Computed values

Within sX-LDA, SrBi2O6 (P63/mcm) is found to have a calculated max. energy gap near E_F of 2.401 eV and a calculated E_LUMO − E_HOMO of 2.401 eV. In experiments on SrBi2O6 (P-31m), the optical gap is 2.0 eV (diffuse reflectance).